Computed values

Pb2Bi2Se5 [P-3m1, no. 164], (0001) biaxial strain, ε = -2% by rev-vdW-DF2 => lattice constant a 4.162 Å, lattice constant c 17.13 Å, density 7.931 g/cm³, mean distance to the nearest neighbour 2.963 Å, shortest distance from Pb to its first shell of neighbours 3.040 Å, longest distance from Pb to its first shell of neighbours 3.050 Å [lab value: unstrained Pb2Bi2Se5 (Pb2Bi2Se5 type, P-3m1): a = 4.22, c = 16.42 Å]
In2Ca2AsSb [P4mm, no. 99] by PET-OMAD-S (machine-learned potential) (remark: without LO-TO splitting) => top optical phonon 217 cm⁻¹
NiAg3 [P4/mmm, no. 123] by DFT (PBEsol) => mean Fermi velocity 5.326 10⁵ m/s
TaCu [R-3m] by r2SCAN meta-GGA => volume 15.4 Å³ per atom
MoCSi [I4mm, no. 107] by PET-OMat-S (machine-learned potential) => volume 12.5 Å³ per atom
TaNb3N4 [Pmm2, no. 25] by WC => volume 10.8 Å³ per atom
Ba2TiSnO6 [Fm-3m], at 4 GPa by rigid-ion Morse (force field) => lowest optical phonon at the zone centre (negative if imaginary) 129.8 cm⁻¹
thortveitite-type scandium pyrosilicate, (001) biaxial strain, ε = +2% by DFT (PBEsol) => hole mass (harmonic mean over directions) 1.984 m_e
In2ScAlN4 [R3m, no. 160], (0001) biaxial strain, ε = -0.5% by SevenNet-0 (machine-learned potential) => volume 11.5 Å³ per atom
rock-salt yttrium monosulphide, under an applied pressure of 6 GPa by r2SCAN meta-GGA => density of states within about 0.2 eV of the Fermi level 0.394 states/eV per atom, mean Fermi velocity 9.830 10⁵ m/s
TiCrN2 [P3m1, no. 156] by PET-OMat-S (machine-learned potential) => transverse speed of sound in a polycrystal 4.904 km/s, elastic Debye temperature 774.7 K
GeSi5N8 [I-4, no. 82], (100) biaxial strain, ε = +1.5% by DFT (PBEsol) => static permittivity 9.9
ZrMo3Fe3Sn6 [Cmm2, no. 35] by rSCAN => net moment 0.64 μB per atom
Ga4TeSeS2 [Fmm2, no. 42], [001] axis strained by -1.5%, remaining dimensions unchanged by PET-OMAD-S (machine-learned potential) => energy relative to the unstrained cell 0.435 meV/atom, uniaxial stress, positive in tension -0.469 GPa
nickel(II) metavanadate, two-dimensional crystal by PBEsol+U (remark: doubtful) => hole mass (harmonic mean over directions) 2.303 m_e
CsLuF4 [R-3m, no. 166] by DFT (PBEsol) => shear modulus (Hill average) 27.08 GPa, Young's modulus (Hill average) 70.52 GPa, elastic constant C11 92.84 GPa, elastic constant C12 49.62 GPa, elastic constant C13 35.12 GPa, elastic constant C33 109.0 GPa